{"compound": "LaInO", "space_group": "P4/nmm", "system": "temperature: 300", "method": "Boltzmann equation in r2SCAN", "remark": "without scattering by electrons; metallic, and in good metals electrons carry most of the heat; the lattice part leaves out scattering by electrons, so may be too high", "lattice thermal conductivity (κxx + κyy + κzz)/3 at 300 K (r2SCAN, BTE) [W/(m K)]": 2.18, "lattice thermal conductivity along the least conductive direction at 300 K (BTE, r2SCAN) [W/(m K)]": 0.88, "lattice thermal conductivity anisotropy ratio κ_max/κ_min at 300 K (BTE, r2SCAN)": 3.20}
{"compound": "orthorhombic Mg2ZnO3", "space_group": "No. 71", "system": "temperature: 300", "method": "r2SCAN+rVV10", "lattice thermal conductivity along the most conductive direction at 300 K (BTE, r2SCAN) [W/(m K)]": 20.72, "κL (avg., isotopically pure, 300 K, r2SCAN-BTE) [W/(m K)]": 19.07, "four-phonon scattering fraction for heat-carrying modes at 300 K from the Boltzmann transport equation with r2SCAN [%]": 9.5, "phonon mean-free-path at a normalised accumulated thermal conductivity of 0.5 at 300 K (Peierls–Boltzmann equation, r²SCAN) [nm]": 197.4, "phononic thermal conductivity κph parallel to the crystallographic a axis at 300 K from the BTE at the r2SCAN level [W/(m K)]": 20.72, "phonon thermal conductivity along b at 300 K from r²SCAN Boltzmann transport calculations [W/(m K)]": 16.65}
{"compound": "monoclinic NdFeGe2", "space_group": "No. 11", "system": "(001) slab, no spin", "method": "LDA", "surface energy per unit area [J m-2]": 1.31}
{"compound": "aluminate sodalite Ca4Al6O12Te", "method": "DD-RSH-CAM with spin-orbit coupling", "calculated electronic band gap [eV]": 5.52}